an optimally tuned hybrid (PBE-based, with a spin-orbit correction) run on KAg2SbS4 in I-42m finished: calculated lowest direct band gap minus fundamental band gap from the optimally tuned hybrid = 0.66 eV
an optimally tuned hybrid (PBE-based, with a spin-orbit correction) run on KTaO3 in Pm-3m, cubic finished: calculated lowest direct band gap minus fundamental band gap from the optimally tuned hybrid = 0.56 eV